{"compound": "amorphous Ta2O5 with 4.7 OH/nm²", "system": "reaction O-H* + Ru(tmm)(CO)3 → O-Ru(CO)3(tmm·H)* (Ru(tmm)(CO)3 = tricarbonyl(trimethylenemethane)ruthenium) at a full inhibitor layer of acetylacetone (enol) (bound by Hacac + OH* → C5H7O2* + H2O; 3.1 per nm²), less one molecule per cell,, 1.27 nm² periodic slab model", "method": "r2SCAN+rVV10", "remark": "not checked against measurements; one patch of a glass that a learned potential made; the slab has a lower form", "ΔETS (vs. separated reactants) [eV]": 0.33, "barrier height measured from the adsorbed state [eV]": 1.20, "TS energy on the inhibited surface relative to that on the uninhibited surface, each at its best site [eV]": 0.08, "reaction energy with the products still adsorbed, referenced to the separated reactants [eV]": -0.62}